Simulation summary

1. amorphous InGaZnO$_{4}$, In atom (neighbours O at 2.08, 2.14, 2.21, 2.26 and 2.28 Å; H at 1.89 Å; nearest metal Zn at 3.02 Å; 1.89 Å from the defect) at an O vacancy holding two H (charge 0; as two H on metals; the missing O was bonded to 3 In and 1 Zn; nearest metals Zn at 1.9 Å, In at 2.2 Å, In at 2.2 Å, In at 2.3 Å and Zn at 3.0 Å): r2SCAN meta-GGA (remark: not checked against measurements; a learned potential made the glass; with the core hole its sign may differ) initial-state In 1s core-level shift (CLS) from the mean In binding energy in the defect-free film 0.03 eV, defect-induced initial-state shift in the In 1s binding energy of the same atom 0.07 eV